First-principles data

r2SCAN+rVV10 predicts that HgIn2PaBr6 (space group C2) has a ΔH_f of -1.12 eV per atom. r²SCAN predicts that Zr3Nb2Sn3 (space group P63/mcm) has a mean net atomic charge of Zr from Bader analysis of 1.12 e, a mean net atomic charge of Nb from Bader analysis of 0.50 e and a mean net atomic charge of Sn from Bader analysis of -1.45 e. r²SCAN gives the Ca-Mg-Ni-Ga compound Ca2MgNiGa6 (space group P-3m1) an unscreened Drude plasma energy of 4.75 eV, a smallest eigenvalue of the unscreened plasma frequency tensor of 4.04 eV, a lowest plasmon excitation energy of 13.04 eV, a plasmonic quality factor −ε_1/ε_2 at 633 nm of 0.15, a total solar absorptance of an opaque surface of 37 % and a luminous transmittance of a 10 nm thick film of 24 %. r²SCAN predicts that Sc2InSn (space group P4/mmm) has a N_3d(E_F) of Sc in states/(eV·Sc atom) of 0.78, a N_5s(E_F) of In in states/(eV·In atom) of 0.081, a N_5p(E_F) of In in states/(eV·In atom) of 0.28, a N_5s(E_F) of Sn in states/(eV·Sn atom) of 0.056 and a N_5p(E_F) of Sn in states/(eV·Sn atom) of 0.23. r²SCAN gives CaGeIrO6 (space group P-31c) a splitting between the top valence band and the next same-spin band of 0.00 eV. r²SCAN predicts that yttrium copper palladium oxide (Y2CuPdO6) (space group P21/c) has an E_above_hull of 45 meV atom⁻¹, an energy of cohesion of 5.60 eV per atom and a calculated density of 6.51 g/cm^3. r²SCAN gives Sc6SbAs3S2 (space group C2/m) a (ρλ)_max (worst transport axis) of 22.2 ×10⁻¹⁶ Ω m². r2SCAN+U predicts that cadmium manganese titanium oxide (CdMn2TiO6) (space group R3) has an ab-plane hole mass of 1.4 m_0 and a hole effective mass along the c axis of 1.2 m_0. r2SCAN+rVV10 predicts that PbYCuTe3 (space group Cmcm) has a V_zz at the Pb nucleus of -10.4 ×10²¹ V/m², a Pb-site field-gradient asymmetry parameter of 0.20, a V_zz at the Y nucleus of -1.98 ×10²¹ V/m², an Y-site field-gradient asymmetry parameter of 0.10, a V_zz at the Cu nucleus of 0.77 ×10²¹ V/m² and a Cu-site field-gradient asymmetry parameter of 0.21. r2SCAN+rVV10 predicts that PtH2Cl6 (space group C2/c) has a V/N of 21.7 A^3/atom. r2SCAN+rVV10 predicts that Ca2AuSb (space group Amm2) has a ΔH_f of -0.98 eV per atom. r²SCAN predicts that the Sr-Pt-Ga compound Sr2Pt3Ga5 (space group Ibam) has a Pt–Ga nearest-neighbor distance of 2.53 Å and a Sr–Ga nearest-neighbor distance of 3.20 Å.